Au<sub>2</sub>Sr (P6/mmm, No. 191) by r2SCAN+rVV10 → net moment 0.00 μB per atom
TlSr2InV2O10 (P-1) by DFT-r2SCAN → net moment 0.00 μB per atom